With HISS, we obtain for AlCaGa₂Zn [I4̄m2] ((001) biaxial strain, ε = +3%) a calculated band gap of 0.00 eV.
Calculations on O₂Sc₂Se [P3̄m1] with GGA-PBEsol (remark: without LO-TO splitting) yield a top optical phonon of 495 cm⁻¹.